Computed values

With PET-OMat-S (machine-learned potential), we obtain for MgAuIn (F-43m) an elastic constant C11 of 71.09 GPa, an elastic constant C12 of 60.56 GPa and an elastic constant C44 of -3.49 GPa.
Calculations on PdAuAgGa (I-4m2) with GGA-PBEsol (remark: doubtful: the cell is unstable against strain in DFT) yield an elastic constant C11 of 124.9 GPa, an elastic constant C12 of 194.2 GPa, an elastic constant C13 of 140.3 GPa, an elastic constant C33 of 171.7 GPa and an elastic constant C44 of 36.22 GPa.
Calculations on KRb2BP2 (I4/mmm) with PET-OMat-S (machine-learned potential) (remark: doubtful: the cell is unstable against strain in DFT) yield an elastic constant C11 of 22.33 GPa, an elastic constant C12 of 5.61 GPa, an elastic constant C13 of 12.91 GPa, an elastic constant C33 of 45.98 GPa and an elastic constant C44 of -44.19 GPa.
With PET-OMAD-S+D3(BJ) (machine-learned potential), we obtain for LaBr2I (R-3m) (remark: doubtful: the cell is unstable against strain in DFT) an elastic constant C11 of 46.62 GPa, an elastic constant C12 of 47.61 GPa, an elastic constant C13 of 10.86 GPa, an elastic constant C33 of 47.21 GPa and an elastic constant C44 of 13.87 GPa.
With PET-OMat-S (machine-learned potential), we obtain for AgCu (P6_3/mmc) (remark: doubtful: the cell is unstable against strain in DFT) an elastic constant C11 of 75.94 GPa, an elastic constant C12 of 102.9 GPa, an elastic constant C13 of 65.39 GPa, an elastic constant C33 of 131.4 GPa and an elastic constant C44 of 30.59 GPa.
With PET-OMAD-S (machine-learned potential), we obtain for AlP (P42/mnm) an elastic constant C11 of 77.99 GPa, an elastic constant C12 of 81.39 GPa, an elastic constant C13 of 57.45 GPa, an elastic constant C33 of 151.1 GPa and an elastic constant C44 of 34.25 GPa.
Calculations on HfZrMo2 (Fm-3m) with SevenNet-0 (machine-learned potential) yield an elastic constant C11 of 201.7 GPa, an elastic constant C12 of 125.6 GPa and an elastic constant C44 of -6.11 GPa.
With BEEF-vdW, we obtain for Mo2RuCu (Fm-3m) (remark: doubtful: the cell is unstable against strain in DFT) an elastic constant C11 of 162.3 GPa, an elastic constant C12 of 253.7 GPa and an elastic constant C44 of 82.98 GPa.
Calculations on SrMgNH (R3m) with PET-OMAD-S (machine-learned potential) (remark: doubtful: the cell is unstable against strain in DFT) yield an elastic constant C11 of 113.8 GPa, an elastic constant C12 of 43.96 GPa, an elastic constant C13 of 8.37 GPa, an elastic constant C33 of 163.0 GPa and an elastic constant C44 of 42.95 GPa.
Calculations on NiV (Pm-3m) with HSEsol (remark: doubtful: the cell is unstable against strain in DFT) yield an elastic constant C11 of 133.2 GPa, an elastic constant C12 of 207.0 GPa and an elastic constant C44 of -5.19 GPa.
With GGA-PBEsol, we obtain for Ge5SnS5Te (P3m1) (remark: doubtful: the cell is unstable against strain in DFT) an elastic constant C11 of 46.80 GPa, an elastic constant C12 of 15.93 GPa, an elastic constant C13 of 23.81 GPa, an elastic constant C33 of 32.76 GPa and an elastic constant C44 of -16.19 GPa.
Calculations on TiTaMnPt (F-43m) with GGA-PBEsol (remark: doubtful: the cell is unstable against strain in DFT) yield an elastic constant C11 of 190.1 GPa, an elastic constant C12 of 249.7 GPa and an elastic constant C44 of 63.78 GPa.
Calculations on ZrTiV2Si2 (P4mm) with PET-MAD-S 1.6 (machine-learned potential) yield an elastic constant C11 of 178.3 GPa, an elastic constant C12 of 181.2 GPa, an elastic constant C13 of 80.78 GPa, an elastic constant C33 of 285.7 GPa and an elastic constant C44 of 85.73 GPa.
With GGA-PBEsol, we obtain for NbO (P4/nmm) (remark: doubtful: the cell is unstable against strain in DFT) an elastic constant C11 of 390.3 GPa, an elastic constant C12 of 328.7 GPa, an elastic constant C13 of 157.5 GPa, an elastic constant C33 of 255.4 GPa and an elastic constant C44 of -54.30 GPa.
With GGA-PBEsol, we obtain for YSbO4 (I4_1/a) (remark: doubtful: the cell is unstable against strain in DFT) an elastic constant C11 of 260.1 GPa, an elastic constant C12 of 132.4 GPa, an elastic constant C13 of 74.19 GPa, an elastic constant C33 of 215.9 GPa and an elastic constant C44 of 28.98 GPa.
With r²SCAN, we obtain for BiSeO (I4/mmm) an elastic constant C11 of 135.2 GPa, an elastic constant C12 of 75.82 GPa, an elastic constant C13 of 41.73 GPa, an elastic constant C33 of 120.1 GPa and an elastic constant C44 of -1.89 GPa.
With PET-OMat-S (machine-learned potential), we obtain for AlScGa (P6_3/mmc) an elastic constant C11 of 73.44 GPa, an elastic constant C12 of 106.8 GPa, an elastic constant C13 of 33.59 GPa, an elastic constant C33 of 159.8 GPa and an elastic constant C44 of 13.70 GPa.
Calculations on NaCsTe (F-43m) with SevenNet-0 (machine-learned potential) yield an elastic constant C11 of 22.28 GPa, an elastic constant C12 of 9.87 GPa and an elastic constant C44 of -6.47 GPa.
Calculations on Na2ZnO2 (R-3m) with GGA-PBEsol (remark: doubtful: the cell is unstable against strain in DFT) yield an elastic constant C11 of 24.07 GPa, an elastic constant C12 of 86.34 GPa, an elastic constant C13 of 8.74 GPa, an elastic constant C33 of 8.28 GPa and an elastic constant C44 of 0.45 GPa.
Calculations on LiVOsPb (F-43m) with PET-MAD-S 1.6 (machine-learned potential) yield an elastic constant C11 of 181.2 GPa, an elastic constant C12 of 138.2 GPa and an elastic constant C44 of -13.23 GPa.
With MACE-MPA-0 (machine-learned potential), we obtain for Co2CuSi2 (P4/mbm) an elastic constant C11 of 167.8 GPa, an elastic constant C12 of 276.9 GPa, an elastic constant C13 of 131.2 GPa, an elastic constant C33 of 384.4 GPa and an elastic constant C44 of 81.93 GPa.
Calculations on PbHgSnS3 (P3m1) with MACE-MPA-0 (machine-learned potential) (remark: doubtful: the cell is unstable against strain in DFT) yield an elastic constant C11 of -6.98 GPa, an elastic constant C12 of 110.7 GPa, an elastic constant C13 of 30.60 GPa, an elastic constant C33 of 53.73 GPa and an elastic constant C44 of -92.72 GPa.
With SevenNet-l3i5 (machine-learned potential), we obtain for PbTl2Se2O8 (R-3m) an elastic constant C11 of 32.65 GPa, an elastic constant C12 of 34.82 GPa, an elastic constant C13 of 10.78 GPa, an elastic constant C33 of 21.72 GPa and an elastic constant C44 of 5.43 GPa.
With GGA-PBEsol, we obtain for MgSrNF (R3m) (remark: doubtful: the cell is unstable against strain in DFT) an elastic constant C11 of 126.9 GPa, an elastic constant C12 of 24.70 GPa, an elastic constant C13 of -11.47 GPa, an elastic constant C33 of 21.18 GPa and an elastic constant C44 of -19.03 GPa.
Calculations on Hg2AlBiO6 (R3) with MACE-MPA-0 (machine-learned potential) yield an elastic constant C11 of 211.5 GPa, an elastic constant C12 of 102.9 GPa, an elastic constant C13 of 59.66 GPa, an elastic constant C33 of 124.4 GPa and an elastic constant C44 of 1.35 GPa.
With r²SCAN, we obtain for HfRhIrSn (F-43m) (remark: doubtful: the cell is unstable against strain in DFT) an elastic constant C11 of 149.8 GPa, an elastic constant C12 of 236.2 GPa and an elastic constant C44 of 76.93 GPa.
With PET-MAD-S 1.6 (machine-learned potential), we obtain for KVBr6 (F-43m) an elastic constant C11 of 8.44 GPa, an elastic constant C12 of 14.83 GPa, an elastic constant C44 of -0.66 GPa and a highest zone-center phonon frequency of the computed cell of 213.7 cm⁻¹.
With GGA-PBEsol, we obtain for K2ZnSnBi2 (P3m1) (remark: doubtful: the cell is unstable against strain in DFT) an elastic constant C11 of 44.63 GPa, an elastic constant C12 of 19.48 GPa, an elastic constant C13 of 8.01 GPa, an elastic constant C33 of 28.55 GPa and an elastic constant C44 of -17.66 GPa.
Calculations on LiTl2GaF6 (P-3m1) with GGA-PBEsol yield an elastic constant C11 of 45.70 GPa, an elastic constant C12 of 24.34 GPa, an elastic constant C13 of 7.14 GPa, an elastic constant C33 of 73.91 GPa and an elastic constant C44 of -0.88 GPa.
With HSE, we obtain for YRhPtZn (F-43m) (remark: doubtful: the cell is unstable against strain in DFT) an elastic constant C11 of 114.6 GPa, an elastic constant C12 of 147.4 GPa and an elastic constant C44 of 47.36 GPa.
Calculations on Zr4PdAg (I422) with EAM (force field) yield an elastic constant C11 of 119.5 GPa, an elastic constant C12 of 144.1 GPa, an elastic constant C13 of 106.1 GPa, an elastic constant C33 of 165.3 GPa and an elastic constant C44 of 32.43 GPa.
With SevenNet-0 (machine-learned potential), we obtain for Ta2AgAl5 (P4/mmm) an elastic constant C11 of 130.8 GPa, an elastic constant C12 of 146.9 GPa, an elastic constant C13 of 88.94 GPa, an elastic constant C33 of 180.5 GPa and an elastic constant C44 of 27.44 GPa.